Computed values

* wurtzite ZnO, nearest-neighbor Na_Zn–Ag_Zn pair, charge -1, spin 1/2, about Cs symmetry, nucleus: Na with 4 O at 2.17 to 2.25 Å, part of the defect, 2.96 Å from the atom with the most spin: r2SCAN on HSE06 geometries (remark: sensitive to the k-mesh; the isotropic part lacks core polarization) isotropic hyperfine constant A_iso of ²³Na -3.24 MHz, b(²³Na) [A∥ = a + 2b] -0.54 MHz